clean m-ZrO₂(1̄11), surface Zr atom (bonded to 6 O, and to O of the adsorbate; 1.4 Å below the adsorbate-free surface's top heavy atom; one of 2 alike) beside reacted dicobalt hexacarbonyl tert-butylacetylene (rearranged), adsorbate coverage of 0.75 per nm² | PBEsol ΔSCF on r²SCAN+rVV10 geometries (remark: its lab check passed, but had no case like this; its calibration, in a metal, may not carry over; other products may be lower; less sure for a transition metal in a compound) | Zr 3d5/2 BE (vs. E_vac of the adsorbate-free surface, one-point calibration to experiment): 186.50 eV